DFT results

compound & space group & method & optical birefringence & refractive index & experimental value \\
\hline
Ba$_{4}$Mo$_{3}$O$_{10}$ & I4/mmm & PBEsol+U, on the structure from r2SCAN+U, of the electrons alone, at long wavelengths & 0.380 & 2.600 & - \\
barium digermanate & Cmce & r2SCAN, of the electrons alone, at long wavelengths & 0.088 & 1.941 & - \\
pyrochlore Y2Ge2O7 & Fd-3m & r2SCAN, of the electrons alone, at long wavelengths & 0.000 & 2.020 & Y2Ge2O7 (P41212): refractive index 1.84 \\
silver tetrafluoroaurate & I4/mcm & PBE0, of the electrons alone, at long wavelengths & 0.096 & 1.658 & - \\
ZrVO$_{4}$ & P2/c & HSE06, on the structure from r2SCAN+U, of the electrons alone, at long wavelengths & 0.160 & 2.352 & - \\
Ti$_{2}$GdNaO$_{6}$ & Pmn2$_{1}$ & HSE06, on the structure from r2SCAN+U, of the electrons alone, at long wavelengths & 0.067 & 2.255 & - \\
Ca$_{2}$Ge$_{7}$O$_{16}$ & P-4b2 & r2SCANh, of the electrons alone, at long wavelengths & 0.002 & 1.781 & - \\
Mg$_{7}$Al$_{22}$O$_{40}$ & Cm & r2SCAN0, of the electrons alone, at long wavelengths & 0.006 & 1.676 & - \\
Li$_{7}$BiO$_{6}$ & R3 & r2SCANh, of the electrons alone, at long wavelengths & 0.062 & 1.794 & - \\
Dy$_{2}$Mo$_{3}$O$_{12}$ & P-42$_{1}$m & r2SCANh, of the electrons alone, at long wavelengths & 0.044 & 1.772 & - \\
CaLu$_{2}$O$_{4}$ & Pnma & r2SCAN0, of the electrons alone, at long wavelengths & 0.050 & 1.900 & - \\
In$_{3}$VO$_{6}$ & R-3 & PBEsol+U, on the structure from r2SCAN+U, of the electrons alone, at long wavelengths & 0.062 & 2.303 & - \\
Ca$_{2}$Sn$_{3}$O$_{8}$ & C2/m & r2SCANh, of the electrons alone, at long wavelengths & 0.122 & 1.819 & - \\
Na$_{2}$CdSnS$_{4}$ & I-4 & HSEsol, of the electrons alone, at long wavelengths & 0.027 & 2.018 & - \\
Tb$_{2}$Ti$_{2}$O$_{5}$S$_{2}$ & I4/mmm & HSE06, of the electrons alone, at long wavelengths & 0.020 & 2.369 & - \\
BiMg2O2(PO4) & Cmcm & r2SCAN, of the electrons alone, at long wavelengths & 0.135 & 1.818 & - \\
Na3LaO3 & Pm-3m & r2SCANh, of the electrons alone, at long wavelengths & 0.000 & 1.780 & - \\
HgCd$_{4}$Te$_{5}$ & I-4 & r2SCAN, of the electrons alone, at long wavelengths & 0.001 & 2.913 & - \\
Hf$_{2}$ZrGeO$_{8}$ & I-42m & r2SCAN, of the electrons alone, at long wavelengths & 0.072 & 2.147 & - \\
Zn2InSbO6 & R3 & r2SCAN, of the electrons alone, at long wavelengths & 0.035 & 2.073 & - \\
CdI2-type silicon disulfide & - & HSE06+D3, of the electrons alone, at long wavelengths & 0.495 & 2.521 & - \\
barium tritelluride & P-42$_{1}$m & r2SCANh, of the electrons alone, at long wavelengths & 0.072 & 3.040 & - \\
magnesium niobate & Pnma & HSE06, of the electrons alone, at long wavelengths & 0.236 & 2.168 & - \\
MnMoTeO$_{6}$ & P2$_{1}$2$_{1}$2 & HSE06, on the structure from r2SCAN+U+rVV10, of the electrons alone, at long wavelengths & 0.235 & 2.081 & - \\